DFT-LDA predicts that Ni4BGe [P4/mmm, #123] has a N(E) within ~0.2 eV of E_F of 0.382 states/eV per atom.